{"formula": "tetragonal Nb5Mo4Rh", "sg": "P4/mmm, #123", "xc": "r²SCAN", "width of hyperbolic range [eV]": 0.00, "mean interband ε2 from 800 to 2500 nm": 68}
{"formula": "orthorhombic VCrPt2", "sg": "Cmmm, #65", "xc": "r²SCAN", "formation energy [eV/atom]": -0.53}